Q: What does DFT-LDA give for SnSeS(110) surface (#74) (13.5 Å thick layer)?
A: The VBM depth below vacuum is 5.99 eV.

Task: estimate the GGA-PBE result for AlGaInAs3(010) surface (#8) (4.2 Å thick layer).
Answer: avg. NN distance rNN 2.463 Å, vertical distance between the film's topmost and bottommost nuclei 2.631 Å and shortest interatomic distance d_min 2.423 Å

Task: estimate the GGA-PBE result for a S_N center (site 2 of 2) in Ti4CN3 (#123) (1 in every 12 substituted).
Answer: unit-cell parameter a 3.055 Å, unit-cell edge length c 8.638 Å, average nearest-neighbor distance at the 6-coordinate dopant site 2.343 Å and ΔV_atom/V_atom 3.702 %

Task: estimate the MS2 result for the (001) surface of rock-salt ScBi (Fm-3m) (5.9 Å film) (remark: doubtful: it includes the strain energy of another functional's geometry).
Answer: surface energy γ 0.57 J/m²

Task: estimate the PET-OMAD-S (machine-learned potential) result for Mg2GeSnN4 (#7).
Answer: formation energy per atom -0.57 eV per atom

Task: estimate the r²SCAN+D3(BJ) result for vanadium on the Hf site (next to 3 S and 3 Se) in ZrHf2S5Se (#156) (with 12.5% vanadium).
Answer: computed HOMO-LUMO energy gap ΔEHL 0.000 eV

Task: estimate the GGA-PBEsol result for CdCo2Si(110) surface (#123) (7.9 Å thick layer) (remark: doubtful: it includes the strain energy of another functional's geometry).
Answer: surface energy γ 1.91 J/m²

Task: estimate the GGA-PBEsol result for a film, in (11-20) orientation, of CdSiP2 (thickness t ≈ 8 Å (ordered-cell indices)).
Answer: unit-cell parameter a 6.764 Å, cell parameter along the b axis 6.895 Å, avg. NN distance rNN 2.272 Å and distance between the outermost atomic planes 7.150 Å

Q: What does r²SCAN give for ordered Ga0.25Al0.75Sb (#6)?
A: The elastic-constant Debye temperature TD is 287.3 K.

Q: What does HSE06@PBE give for ZnO(100) surface (#136) (8.4 Å thick layer)?
A: The VBM depth below vacuum is 7.18 eV.
When ZnO (P63mc) is measured, the ionisation energy is 7.47 eV.

Task: estimate the DFT-LDA result for In2ZnSe4 (#82).
Answer: elastic constant C44 27.82 GPa, Poisson's ratio (Voigt–Reuss–Hill average) 0.274, polycrystalline P-wave velocity 3.448 km s⁻¹, transverse wave speed cT in a polycrystalline solid 1.924 km s⁻¹ and elastic-constant Debye temperature TD 216.1 K

Q: What does GGA-PBE give for Ni2CoSi6 (#139)?
A: The unit-cell parameter a is 3.823 Å, the unit-cell edge length c is 16.14 Å, the D_calc is 4.854 g/cm^3, the avg. NN distance rNN is 2.324 Å and the shortest interatomic distance d_min is 2.319 Å.

Q: What does DFT-LDA give for YLa3Se4 (#221)?
A: The D_calc is 6.609 g/cm^3, the avg. NN distance rNN is 2.955 Å, the unit-cell parameter a is 5.910 Å, the average distance between La and its 6 nearest neighbours is 2.955 Å and the average distance between Y and its 6 nearest neighbours is 2.955 Å.

Q: What does GGA-PBE give for a neutral Zn_i center in hcp Zn (36-atom host supercell)?
A: The D(E) averaged from about 0.4 eV below to about 0.4 eV above EF is 0.229 states/eV per atom.

Q: What does revPBE give for a neutral V_Zr center in ordered Hf0.6Zr0.4N (#12) (vs. pure elements, 30 atoms/cell) (remark: doubtful: it includes the strain energy of another functional's geometry)?
A: The formation energy E_f is 2.31 eV.

Q: What does PBE0 give for SnTiF8 (#65)?
A: The computed bandgap is 6.57 eV.